First-principles data

Q: What does LAK on r²SCAN geometries give for an O atom (bonded to 2 In, 1 Ga and 1 Zn; 2.62 Å from the defect) at an O vacancy with one H 2.2 Å away (charge -1; as H on metal; the missing O was bonded to 1 In and 2 Ga; the metals nearest to the vacant site are Ga at 1.0 Å, Ga at 1.8 Å, In at 2.7 Å, In at 3.0 Å and Zn at 3.4 Å) in In-Ga-Zn oxide (amorphous, 2:1:1 metal atomic ratio) (remark: such values missed their lab check; a learned potential made the glass; metals trap two of the electrons, and in HSE06 such forms are almost never as stable as charge +1; the sign means little, as η is near 1)?
A: The electric quadrupole coupling constant C_Q of the O-17 nucleus is 2.41 MHz.